Simulation summary

We ran BLYP on Al6 Ir3 Rh1 (space group No. 156) and found that its DOS within ~0.4 eV of E_F is 0.468 states/eV per atom.
We ran r2SCAN on As3 Cd4 Cs2 Rb2 Sb1 (space group No. 107) and found that its crystallographic density D_x is 5.283 g/cm^3, its mean NN distance is 3.094 Å, its length of lattice vector a is 6.689 Å, its cell parameter along the c axis is 17.33 Å, its average distance d_avg from Sb to the 4 nearest atoms is 2.945 Å and its average distance d_avg from As to the 4 nearest atoms is 2.832 Å.
We ran HSE06 on the (0 1 0) face of Br1 Cl4 Na5 (space group No. 12) (slab thickness = 6.0 Å) and found that its mean NN distance is 2.778 Å, its vertical distance between the film's topmost and bottommost nuclei is 4.296 Å and its shortest nearest-neighbor distance is 2.728 Å.
When Br4 Cl4 Li3 Mn2 Na1 (space group No. 6) is calculated with r2SCAN (remark: doubtful), the directionally averaged hole effective mass (harmonic mean) is 2.281 m0.
When N8 Re1 Si5 (space group No. 1) (large pair separation) is calculated with r2SCAN+rVV10 (remark: doubtful), the calculated largest eigenvalue gap in the neighborhood of the Fermi level is 1.434 eV.
When the (0 0 1) face of N3 Nb1 Sr2 (space group No. 15) (slab thickness = 12.5 Å) is calculated with r2SCAN+SOC, the ionisation energy is 4.09 eV.
We ran HSEsol on the (1 1 0) face of Rh3 W2 Zn1 (space group No. 123) (slab thickness = 3.9 Å) and found that its calculated E_gap is 0.00 eV.
When Co4 Si5 (space group No. 11) is calculated with r2SCAN, the length of lattice vector a is 5.532 Å, the b is 3.377 Å and the cell parameter along the c axis is 11.61 Å.